Simulation summary

With r²SCAN, we obtain for N on C's site next to Si on C's site in C (Fd-3m) (in its lowest form at each charge) a defect relaxation volume for q = 0 of 10.4 Å^3, a lower bound over defect orientations of the formation energy change per unit tensile biaxial strain in the (001) plane, defect charge 0 of -562 meV/%, a (dE_f/dε_∥)_max over orientations, (001) biaxial strain, tension positive, q = 0 of -439 meV/%, a strain sensitivity of the defect formation energy under [110] uniaxial tensile stress, signed minimum over orientations (q = 0) of -365 meV/% and a strain derivative of the defect formation energy for uniaxial stress along [110] (tensile strain positive), charge state 0, maximum over defect orientations of -186 meV/%.
Calculations on the gas-phase bond fission of CF3CF2CH3 yielding CF3CF2CH2 + H (parent molecule: 1,1,1,2,2-pentafluoropropane) with ωB97M-V//ωB97X-D3(BJ) (remark: not checked against measurements) yield a BDE at 0 K of 4.47 eV.
With r²SCAN+rVV10, we obtain for Sr-doped, O-deficient tetragonal ZrO2 (P42/nmc) with Sr on 6.25% of cation sites and compensating vacancies on 3.12% of O sites (-2% biaxial strain relative to the polar phase's (111) plane, lowest-energy orientation for this phase, one Zr30Sr2O62 SQS cell) (remark: not checked against measurements; the tetragonal cell is distorted, and is tetragonal only on average) a tr(ε∞)/3 of 4.96.
Calculations on the gas-phase electron-impact dissociative ionization Al(SiH3)Cl + e⁻ → Cl⁺ + Al(SiH3) + 2e⁻ with CCSD(T)//ωB97X-D3(BJ) (remark: not checked against measurements) yield a thermochemical reaction threshold ΔE(0 K) of 16.63 eV.
Calculations on an isolated pair of neutral Ge and Mo atoms (lowest electronic state found, classical scattering by the repulsive part of the potential, Ge striking Mo at rest, by laboratory energy) with scalar-relativistic r²SCAN (remark: not checked against measurements) yield a nuclear contribution to the stopping cross section at 176 eV of 377 eV Å², a nuclear contribution to the stopping cross section at 527 eV of 701 eV Å², a nuclear contribution to the stopping cross section at 1757 eV of 1260 eV Å² and a nuclear contribution to the stopping cross section at 5271 eV of 2040 eV Å².
Calculations on gaseous SBr2 (name: sulfur dibromide) with ωB97M-V//ωB97X-D3(BJ) yield a S 3p component of the MO hosting the attached electron after geometry relaxation of the anion of 51 %, a Br 4p component of the MO hosting the attached electron after geometry relaxation of the anion of 44 % and an RMS radius of the excess-electron orbital in the relaxed anion of 2.1 Å.
Calculations on TS2 for Si–O bond cleavage in Si(OSiH3)2F-OSiH3 (SiO2 cluster model) by aqueous HF2⁻ (3 further explicit waters, etchant at 1 mol/L, associative path; at this point: Si-F forms and 3 H transfers) with ωB97M-V/SMD//B3LYP-D4 yield a Wiberg bond index of the Si–O bond to the leaving group of 0.56, a charge of the central Si in Knizia's intrinsic atomic orbital scheme of 1.90 e, a leaving-oxygen IAO charge of -1.00 e and a Wiberg bond order (WBO) of the forming silicon–fluorine bond of 0.23.
Calculations on Zr2NiP2 (P63/mmc) (structure optimized with r2SCAN) with r²SCAN + spin-orbit coupling + Boltzmann transport with a constant relaxation time (remark: the same calculation in r2SCAN missed its lab check on Hall coefficients for a constant mean free path) yield an ordinary Hall effect (OHE) coefficient in a weak a-axis magnetic field at 295 K (negative for electrons) of -30.8 ×10⁻¹⁰ m³/C, a low-field ordinary Hall coefficient RH at 295 K for B ∥ c of -20.7 ×10⁻¹⁰ m³/C and a direction-averaged initial slope dρ_H/dB of the ordinary Hall resistivity at 295 K (negative if electron-like) of -27.4 ×10⁻¹⁰ m³/C.
Calculations on the reaction MoCl5* → MoCl4* + Cl* on Si-terminated tetragonal MoSi2(112) precovered with 7.3 H per nm² (1.24 nm² cell) with r²SCAN+rVV10//rev-vdW-DF2 (remark: the same calculation in rev-vdW-DF2 missed its lab check on clean surfaces' barriers; the surface itself rearranges; the layer rearranges into a higher form than its reference, and a lower one may exist) yield an ETS − E(gas-phase reactant) of -2.17 eV.
Calculations on one Ne atom in organosilicate glass (SiCOH) in porous form (methyl:Si = 2:3, cell formula Si27C18O45H54) with transition-state theory on r²SCAN+rVV10 (remark: not checked against measurements; the glass is a bond-switching model; may be far too high, as there is hardly a barrier; uncertain by an order of magnitude or more; a real film may be far more permeable; in some cells what the saddle joins is unconfirmed, or a lower path may be missing, or the top is approximate, as no saddle converged) yield a log10 permeability in mol/(m s Pa) at 25 °C (dilute-gas limit, median of 5 cells) of -11.6, a log10 permeability in mol/(m s Pa) at 200 °C (dilute-gas limit, median of 5 cells) of -11.7 and a log10 permeability in mol/(m s Pa) at 400 °C (dilute-gas limit, median of 5 cells) of -11.8.
Calculations on the reaction CH3CNHCH2* → CH3CNHCH* + H* on Ru(0001) with rev-vdW-DF2 yield a length of the breaking C-H bond in the transition state of 1.57 Å, a TS imaginary mode frequency with a frozen slab (absolute value) of 812 cm^-1, a transition-state net Bader charge of the adsorbate of -0.29 e and an E_ZPE(TS) − E_ZPE(IS) of -0.12 eV.
Calculations on diffusion of the Si vacancy along the metastable form of the coincidence interface of C54 TiSi2(001) with N-terminated wurtzite AlN(000-1) (4:9 commensurate surface cells, twist angle 0.1°, in-plane strains of 2.5% and 1.9% in AlN, axes chosen so that a < b < c) with RPBE (remark: the same calculation in r2SCAN missed its lab check; an idealized interface; may depend on the cell's width; the clean interface may be only metastable) yield a migration barrier Em, [110] direction of 2.03 eV, an Em (in-plane, ⊥ [110]) of 2.03 eV, a minimum migration barrier over directions, relative to the bulk value of 1.62 eV and a migration barrier in the easiest direction minus the bulk's, plus the segregation energy of -0.66 eV.
With PBEsol on rescaled r²SCAN geometries, we obtain for cleavage on the (110) plane of lead sulfide (Fm-3m) (both surfaces Pb–S terminated, initial interplanar distance 2.11 Å at the cleavage plane) (remark: not checked against measurements) an unrelaxed work of separation (both surfaces combined) of 1.264 J/m2 and an ideal cleavage strength (rigid separation, estimated at the opening where the r2SCAN stress peaks) of 7.99 GPa.
Calculations on a cluster of 3 Al atoms on a WS2 monolayer (not reacted with the substrate) with r²SCAN+rVV10 (remark: this method missed its lab check) yield an energy of the heaped or upright form less the flat-lying form of 0.21 eV.
Calculations on O trapped at a vacancy of Si in trimolybdenum silicide (Pm-3n) (O next to 4 Mo, one Mo atom moved from its own site to a site of Si, including the vacancy's formation, O taken from H2O with release of H2, removed Si referred to the pure element) with RPBE on rescaled r²SCAN geometries (remark: not checked against measurements) yield a solution energy without ZPE correction of 4.65 eV and a ZPE-corrected solution energy (ZPE from r2SCAN) of 4.45 eV.
Calculations on the gas-phase reaction Cu(hfac)2(CO) → Cu(hfac)2 + CO (hfac: hexafluoroacetylacetonato) with r²SCAN-D4//PBE0-D3(BJ) (remark: this method missed its lab check; a ligand is only loosely held) yield a bond dissociation energy at 298 K (as an enthalpy) of 13.7 kJ mol⁻¹.